First-principles data

## Co2MnO6 (C2/m)
r2SCAN results
density: 5.38 g/cm³
cohesive energy: 4.69 eV/atom
states at Fermi level: 0.24 per eV per atom

## NbOI2 (Pmn21)
r²SCAN+D4 results
formation energy: -1.48 eV per atom

## BaPb2F6 (Immm), start: r²SCAN
GW (G0W0@r²SCAN) results
calculated band gap: 7.16 eV

## NaZnZr2F11 (C2/m)
r2SCAN results
electronic permittivity: 2.22
lowest optical vibration at Γ: -66 cm⁻¹
highest vibration at Γ, with the longitudinal shift: 676 cm⁻¹

## AuZnAl (F-43m)
r²SCAN, from the optical spectrum results
plasma energy of the free electrons: 8.78 eV

## Na4BaAs2 (R-3m)
r²SCAN+rVV10 results
magnetic moment: 0.00 μB per atom

## Sr2GaAlSi2 (Pmm2)
r2SCAN results
volume: 24.4 Å³ per atom

## KNaB2O4 (R-3)
r2SCAN results
volume: 12.5 Å³ per atom

## LiMg2In2 (C2/m)
r2SCAN results
calculated band gap: 0.00 eV

## ReAg3P2 (P-6m2), wavelength: 633, thickness: 10
PBEsol results
least plasma energy over polarisations: 3.75 eV
reflectance at 633 nm: 47 %
plasmonic quality −ε1/ε2 at 633 nm: 0.00
lightness L*: 74
redness a*: -4
yellowness b*: 8

## K4HCl2 (R-3m)
r²SCAN+rVV10, for the best-conducting or the mean polarisation results
photon energy at which transitions between bands give an ε2 of 1 for the best-conducting or the mean polarisation: 4.80 eV
energy of the lowest plasmon for the best-conducting or the mean polarisation: 1.52 eV

## BaSe3 (P-42_1m)
r²SCAN+rVV10 results
hole mass in the heaviest direction: 2.36 mₑ
holes' distance to the next band at their edge: 0.00 eV
electrons' least distance to the next band, among the states near their edge: 0.11 eV
holes' least distance to the next band, among the states near their edge: 0.00 eV
distance from the electrons' edge to the other spin's: 0.00 eV
distance from the holes' edge to the other spin's: 0.00 eV

## Na2S2 (P2_1/c), temperature: 300
r2SCAN results
lattice thermal conductivity in its best direction at 300 K by the Boltzmann equation in r2SCAN: 1.90 W/(m K)
lattice thermal conductivity in its worst direction at 300 K by the Boltzmann equation in r2SCAN: 1.27 W/(m K)
ratio of the best direction's lattice thermal conductivity to the worst's at 300 K by the Boltzmann equation in r2SCAN: 1.49
mean lattice thermal conductivity with one isotope of each element at 300 K by the Boltzmann equation in r2SCAN: 1.59 W/(m K)
mean width of the phonons, as a share of their frequency, at 300 K by the Boltzmann equation in r2SCAN: 5.9 %
free path beyond which half of the heat is carried at 300 K by the Boltzmann equation in r2SCAN: 10.6 nm

## ordered Zr0.5Ti1.5As (I4mm)
PBEsol results
magnetic moment: 0.00 μB per atom

## CaTaO2N (Cc)
r2SCAN results
volume: 12.5 Å³ per atom

## TiPtCu (I4mm)
r2SCAN results
density: 11.80 g/cm³
energy above competing phases: -18 meV/atom
cohesive energy: 5.44 eV/atom
states at Fermi level: 0.48 per eV per atom